Calculated properties

an extra calcium atom in a borosilicate glass with four B to 15 Si atoms (charge state +2, ground-state site in each structural model, averaged over models) was studied in r2SCAN (remark: the glass is a bond-switching model), where its net Bader charge of Ca equals 1.73 e and its net spin moment equals 0.0 μ_B.